Calculations on IrNi3Si4 [Pm, No. 6] with PBE yield a density of states N(E) averaged over approximately E_F ± 0.2 eV of 0.274 states/eV per atom.

Calculations on SnSi3CGe3 [Pmm2, No. 25] (biaxially strained by -1.2% in the (001) plane) with rSCAN yield a density of states N(E) averaged over approximately E_F ± 0.2 eV of 0.102 states/eV per atom.